DFT results

| Crystal | System | Functional | Remark | Shortest Al–Ru bond length [Å] | max. Al-Ru bond distance [Å] | Shortest Al–Al bond [Å] | Longest Al–Al bond length [Å] | d(Al–Ga_ads) [Å] |
|---|---|---|---|---|---|---|---|---|
| clean RuAl(110) | surface Al atom (bonded to 6 Ru and 4 Al, and to Ga of the adsorbate; 0.1 Å below the adsorbate-free surface's top heavy atom) beside intact adsorbed GaEt3, θ = 1.00 nm⁻² | r²SCAN+rVV10 | partly dissociated, with a bond stretched by over 18%; at best metastable, as a reacted form is lower | 2.48 | 2.63 | 2.84 | 3.00 | 2.64 |